At the DFT-r2SCAN level, a neutral molybdenum vacancy in GdMoO₄F in #14 shows a change of the net moment by a vacancy of 2 μB.
At the DFT-r2SCAN level, a neutral Sr vacancy in SrRhPb in C2/m shows a change of the net moment by a vacancy of 0.00 μB.
At the DFT-r2SCAN level, a neutral calcium vacancy in CaPdIn₂ in #63 shows a change of the net moment by a vacancy of 0.00 μB.
At the r2SCAN+rVV10 level, a neutral bismuth vacancy in rhombohedral Bi₂Se₃ in #166 shows a change of the net moment by a vacancy of 0.00 μB.
According to DFT-r2SCAN, a neutral Ni vacancy in BaNiF4 in Cmc21 has a change of the net moment by a vacancy of 2.68 μB.
According to r2SCAN+rVV10, a neutral I vacancy in tetragonal CsAuI3 perovskite in I4/mmm has a change of the net moment by a vacancy of 1 μB.
According to DFT-r2SCAN, a neutral calcium vacancy in CaRh₂Sn₂ in #129 has a change of the net moment by a vacancy of 0.00 μB.
At the DFT-r2SCAN level, a neutral aluminum vacancy in CaPt₂AlSi in #129 shows a change of the net moment by a vacancy of 0.00 μB.